rev-vdW-DF2 predicts that the sublimation of crystalline W2Br8S2 as intact molecules (crystalline molecular solid, P21/c symmetry, primitive-cell Z = 2) (remark: this method missed its lab check on differences between like compounds; probably too high, as the crystal has no thermal expansion or disorder; the crystal's vibrations may need more k-points) has a molar sublimation entropy Δ_subS_m(298 K, 1 bar) of 224 J/(mol K).
rev-vdW-DF2 predicts that solid C12H32N4Si (SMILES CC(C)N[Si](NC(C)C)(NC(C)C)NC(C)C) (molecular crystal, space group C2, 1 formula unit per primitive cell) (remark: this method missed its lab check on differences between like compounds; probably too high, as the crystal has no thermal expansion or disorder) has a molar sublimation entropy Δ_subS_m(298 K, 1 bar) of 258 J/(mol K).
rev-vdW-DF2 predicts that solid Zn(C9H16NO2)2 (C9H16NO2 has SMILES COCCCN=C(C)C=C(C)[O-]) (crystalline molecular solid, P2/c symmetry, primitive-cell Z = 2) (remark: this method missed its lab check on differences between like compounds; probably too high, as the crystal has no thermal expansion or disorder; a very soft mode may overstate the entropy and pressure) has a molar sublimation entropy Δ_subS_m(298 K, 1 bar) of 324 J/(mol K).
rev-vdW-DF2 predicts that the sublimation Cu2(C10H17N2)2(s) → Cu2(C10H17N2)2(g) (C10H17N2 has SMILES CC1(C)CC2CC(C)(C)[N-]C2=N1) (molecular crystal, space group 61 (Pbca), unit cell of 4 formula units) (remark: this method missed its lab check on differences between like compounds; probably too high, as the crystal has no thermal expansion or disorder) has a molar sublimation entropy Δ_subS_m(298 K, 1 bar) of 232 J/(mol K).
rev-vdW-DF2 gives solid-phase Mg(C5H5)2 (molecular crystal, space group P21/c, Z = 2 in the primitive cell, hypothetical structure based on the Fe analogue) (remark: this method missed its lab check on differences between like compounds; probably too high, as the crystal has no thermal expansion or disorder; a very soft mode may overstate the entropy and pressure) a molar sublimation entropy Δ_subS_m(298 K, 1 bar) of 176 J/(mol K).
rev-vdW-DF2 gives the sublimation 1/2 Ga2(C2H7N2)2(Me)4(s) → GaC4H13N2(g) (C2H7N2 has SMILES CN(C)[NH-]) (molecular solid crystallizing in P-1, primitive cell containing 1 formula unit) (remark: this method missed its lab check on differences between like compounds; probably too high, as the crystal has no thermal expansion or disorder) a molar sublimation entropy Δ_subS_m(298 K, 1 bar) of 228 J/(mol K).
rev-vdW-DF2 predicts that solid C4H11ClSi (SMILES C[Si](C)(C)CCl) (molecular crystal, space group Pna21, 4 formula units per primitive cell) (remark: this method missed its lab check on differences between like compounds; probably too high, as the crystal has no thermal expansion or disorder) has a molar sublimation entropy Δ_subS_m(298 K, 1 bar) of 180 J/(mol K).
rev-vdW-DF2 gives solid Ga(PMe3)H3 (crystalline molecular solid, P21/m symmetry, primitive-cell Z = 2) (remark: this method missed its lab check on differences between like compounds; probably too high, as the crystal has no thermal expansion or disorder) a molar sublimation entropy Δ_subS_m(298 K, 1 bar) of 193 J/(mol K).
rev-vdW-DF2 gives the sublimation BiI3(s) → BiI3(g) (layered structure, space group R-3, 2 formula units per primitive cell) (remark: this method missed its lab check on differences between like compounds; probably too high, as the crystal has no thermal expansion or disorder) a molar sublimation entropy Δ_subS_m(298 K, 1 bar) of 190 J/(mol K).
rev-vdW-DF2 gives solid-phase Al(NH3)Cl3 (molecular crystal, space group 61 (Pbca), unit cell of 8 formula units) (remark: this method missed its lab check on differences between like compounds; probably too high, as the crystal has no thermal expansion or disorder) a molar sublimation entropy Δ_subS_m(298 K, 1 bar) of 184 J/(mol K).
rev-vdW-DF2 gives the sublimation 1/2 In2(C7H10F6NO2)2(Me)4(s) → InC9F6H16NO2(g) (C7H10F6NO2 has SMILES COCCNCC([O-])(C(F)(F)F)C(F)(F)F) (crystalline molecular solid, P21/c symmetry, primitive-cell Z = 2) (remark: this method missed its lab check on differences between like compounds; probably too high, as the crystal has no thermal expansion or disorder) a molar sublimation entropy Δ_subS_m(298 K, 1 bar) of 246 J/(mol K).
rev-vdW-DF2 gives solid Si5H8Cl4 (SMILES Cl[SiH2][Si]([SiH2]Cl)([SiH2]Cl)[SiH2]Cl) (molecular solid crystallizing in I-4, primitive cell containing 1 formula unit) (remark: this method missed its lab check on differences between like compounds; probably too high, as the crystal has no thermal expansion or disorder; a very soft mode may overstate the entropy and pressure) a molar sublimation entropy Δ_subS_m(298 K, 1 bar) of 289 J/(mol K).
rev-vdW-DF2 gives the sublimation 1/2 Zn2(C10H24N3O)2(Et)2(s) → ZnC12H29N3O(g) (C10H24N3O has SMILES CN(C)CC([O-])(CN(C)C)CN(C)C) (molecular solid crystallizing in P-1, primitive cell containing 1 formula unit) (remark: this method missed its lab check on differences between like compounds; probably too high, as the crystal has no thermal expansion or disorder) a molar sublimation entropy Δ_subS_m(298 K, 1 bar) of 249 J/(mol K).
rev-vdW-DF2 predicts that solid Cu(C7H10)(C5F7O2) (C7H10 has SMILES C=C(C)C#CCC, C5F7O2 has SMILES O=C(C(F)=C([O-])C(F)(F)F)C(F)(F)F) (crystalline molecular solid, P21/c symmetry, primitive-cell Z = 4) (remark: this method missed its lab check on differences between like compounds; probably too high, as the crystal has no thermal expansion or disorder) has a molar sublimation entropy Δ_subS_m(298 K, 1 bar) of 249 J/(mol K).
rev-vdW-DF2 predicts that the sublimation 1/2 Ti2(C6H15NSi)2(NMe2)4(s) → TiC10H27N3Si(g) (C6H15NSi has SMILES CC[Si]([N-2])(CC)CC) (crystalline molecular solid, P21/c symmetry, primitive-cell Z = 2) (remark: this method missed its lab check on differences between like compounds; probably too high, as the crystal has no thermal expansion or disorder) has a molar sublimation entropy Δ_subS_m(298 K, 1 bar) of 281 J/(mol K).
rev-vdW-DF2 gives the sublimation 2 Be(BH4)2(s) → Be2B4H16(g) (chain structure, space group I41cd, 8 formula units per primitive cell) (remark: this method missed its lab check on differences between like compounds; probably too high, as the crystal has no thermal expansion or disorder) a molar sublimation entropy Δ_subS_m(298 K, 1 bar) of 213 J/(mol K).
rev-vdW-DF2 gives the sublimation 1/2 Al2(NEt2)2H4(s) → AlC4H12N(g) (crystalline molecular solid, P21/c symmetry, primitive-cell Z = 2) (remark: this method missed its lab check on differences between like compounds; probably too high, as the crystal has no thermal expansion or disorder; a very soft mode may overstate the entropy and pressure) a molar sublimation entropy Δ_subS_m(298 K, 1 bar) of 209 J/(mol K).
rev-vdW-DF2 predicts that the sublimation 1/2 Al2(C7H10F6NO2)2(Me)4(s) → AlC9F6H16NO2(g) (C7H10F6NO2 has SMILES COCCNCC([O-])(C(F)(F)F)C(F)(F)F) (molecular crystal, space group P21/c, Z = 2 in the primitive cell, hypothetical structure based on the In analogue) (remark: this method missed its lab check on differences between like compounds; probably too high, as the crystal has no thermal expansion or disorder) has a molar sublimation entropy Δ_subS_m(298 K, 1 bar) of 254 J/(mol K).
rev-vdW-DF2 gives solid Ga(MeCN)Cl3 (molecular crystal, space group P21/c) (remark: this method missed its lab check on differences between like compounds; probably too high, as the crystal has no thermal expansion or disorder) a molar sublimation entropy Δ_subS_m(298 K, 1 bar) of 192 J/(mol K).